Calculated properties

formula; system; method; remark; result
gaseous SiHFClI; name: chlorofluoroiodosilane; PBE0-D3(BJ)//ωB97X-D3(BJ); -; "vertical ionization energy 10.15 eV; adiabatic ionization energy 9.81 eV"
gaseous InCl(OMe); name: chloro(methoxo)indium; CCSD(T)//ωB97X-D3(BJ); not checked against measurements; "vertical ionization energy 8.60 eV; adiabatic ionization energy 7.77 eV; vertical electron affinity 2.42 eV; adiabatic electron affinity 3.03 eV; anion vertical detachment energy 3.47 eV"
gaseous ZnH(OH); name: hydrido(hydroxo)zinc; r²SCAN-D4//ωB97X-D3(BJ); not checked against measurements; "vertical ionization energy 10.84 eV; adiabatic ionization energy 10.61 eV"
gaseous SnBr2; name: tin dibromide; CCSD(T)//ωB97X-D3(BJ); not checked against measurements; "vertical ionization energy 9.71 eV; adiabatic ionization energy 9.53 eV; vertical electron affinity 1.49 eV; adiabatic electron affinity 1.73 eV; anion vertical detachment energy 1.83 eV"